Within r²SCAN with spin–orbit coupling, VCr2PtN (P4/mmm) is found to have an orbital moments (spins along c, Cr) of -0.001 μB and an orbital moments (spins along a, Cr) of 0.011 μB.
Within r²SCAN+rVV10, BiIn3Te4 (Immm) is found to have a lowest plasmon of 14.13 eV and a width of hyperbolic range of 0.00 eV.